1. Ag5ZnIn intermetallic (P4/mmm, #123), Mg incorporated on the In sublattice (Mg_In), 1 in 4: DFT (PBEsol) DOS within ~0.4 eV of EF 0.316 states/eV per atom
2. potassium strontium ruthenium oxide (KSr2RuO5) (Immm, #71), (010)-oriented surface, 9.1 Å film: DFT (PBEsol) (remark: not the ground state; doubtful) specific surface energy 0.95 J/m2